First-principles data

formula	symmetry	system	functional	remark	result	measured
γ-InSe	R3m	-	B1WC	-	calculated widest gap near the Fermi level 1.135 eV; calculated gap between filled and empty levels 1.135 eV	band gap 1.32 eV (rhombohedral, indirect)
Co<sub>2</sub>Pd<sub>3</sub>Ni<sub>4</sub>	C2/m	-	PET-OMat-S (machine-learned potential)	-	bulk modulus 178 GPa	-
La<sub>4</sub>Cu<sub>2</sub>O(100) slab	I4/mmm	9.8-Å-thick slab	DFT (r2SCAN)	-	surface energy 0.87 J/m²	-
Y<sub>4</sub>SiPTeSe	P2/m	-	DFT (LDA)	doubtful: it includes the strain energy of another functional's geometry	energy of mixing from Y4SiPSe2 and Y4SiPTe2 in the P2/m structure 14.43 meV/atom	-
FrCs2NbO4	I-42m	-	PET-MAD-S 1.6 (machine-learned potential)	-	volume 26.3 Å³ per atom	-
Sc4Ru2GaSn	R-3m	Al substituting for Ga, 1 in 4	OFR2	-	density of states within about 0.4 eV of the Fermi level 0.508 states/eV per atom	-
Mg<sub>6</sub>ZnIn<sub>2</sub>	P-62m	Cd<sub>Mg</sub> (12-fold site), 1/18 substitution	OFR2	doubtful: it includes the strain energy of another functional's geometry	substitution energy 0.11 eV	-
Hf3Mn2Pd	P4/mmm	(110) surface, 4.5 Å film	PBEsol+DMFT	-	calculated band gap 0.00 eV	-
Zr<sub>2</sub>RuPd	P4/mmm	-	hybrid DFT (HSE06)	-	density of states within about 0.2 eV of the Fermi level 0.658 states/eV per atom; mean Fermi velocity 4.979 10⁵ m/s	-
ordered Hf<sub>0.5</sub>Zr<sub>0.5</sub>Ag(110) slab	P4mm	9.7-Å-thick slab	hybrid DFT (HSE06)	-	calculated band gap 0.00 eV	-
InAlAsSb	P3m1	Pb substituting for In (next to 1 As and 3 Sb), 1 in 8	DFT (LDA)	doubtful: it includes the strain energy of another functional's geometry	substitution energy 1.12 eV	-
Cs<sub>3</sub>AuGe<sub>4</sub>(100) slab	Pmmn	7.1-Å-thick slab	HISS	-	calculated band gap 1.21 eV	-
Sr<sub>2</sub>SnO<sub>4</sub>	Fddd	-	DFT-PBEsol	-	shear modulus (Hill average) 28.93 GPa; Young's modulus (Hill average) 77.14 GPa; Poisson's ratio (Hill average) 0.333; longitudinal speed of sound in a polycrystal 4.865 km/s; transverse speed of sound in a polycrystal 2.434 km/s; elastic Debye temperature 313.8 K	-
Nb<sub>3</sub>Pd(010) slab	Cmmm	6.6-Å-thick slab	HSE12s	doubtful: it includes the strain energy of another functional's geometry	surface energy 2.36 J/m²	-
Ag2AlF5	Immm	(100) surface, 9.2 Å film	DFT (r2SCAN)	-	electron affinity 4.38 eV	-
ordered Ba<sub>0.5</sub>Sr<sub>0.5</sub>Pt<sub>4</sub>B	P6/mmm	C<sub>B</sub>, 1/6 substitution	DFT (r2SCAN)	-	substitution energy 2.38 eV	-
Pt9Cu2Ga	P4/mmm	neutral Pt vacancy (site 1 of 4), 48-atom cell, from the pure elements	MACE-MPA-0 (machine-learned potential)	-	defect formation energy 0.74 eV	-
SrYAgSe3	P21/m	neutral Ag-on-Sr antisite, 24-atom cell	DFT (r2SCAN)	-	mean outward shift of the defect site's first shell of neighbours -0.017 Å; largest shift of a host atom 0.301 Å	-
MoRh2Co	I4/mmm	(100) surface, 5.6 Å film	hybrid DFT (HSE06)	-	net moment 0.76 μB per atom	-
perovskite LaScO<sub>3</sub>	-	Hf<sub>Sc</sub>, 1/8 substitution	r2SCAN+rVV10	doubtful: it includes the strain energy of another functional's geometry	substitution energy 1.86 eV	-
ordered PbS<sub>0.2</sub>Te<sub>0.2</sub>Se<sub>0.6</sub>	Imm2	-	BLYP	-	volume 33.8 Å³ per atom	-
ordered SnTe<sub>0.25</sub>S<sub>1.75</sub>	-	atomically thin sheet	AM05	-	calculated widest gap near the Fermi level 0.882 eV; calculated gap between filled and empty levels 0.882 eV	-
Fe<sub>2</sub>Ni<sub>9</sub>As	P4/mmm	Sn<sub>As</sub>, 1/4 substitution	DFT-PBEsol	-	density of states within about 0.4 eV of the Fermi level 0.864 states/eV per atom; spin polarisation near the Fermi level -44.58 %; net spin moment of the cell 40.61 μB; largest spin moment on one atom 2.922 μB	-
TlSbO<sub>3</sub>	R-3	v<sub>Tl</sub> (q = 0), 30 atoms per supercell, pure elements as reference	hybrid DFT (HSE06)	doubtful: it includes the strain energy of another functional's geometry	defect formation energy 3.19 eV	-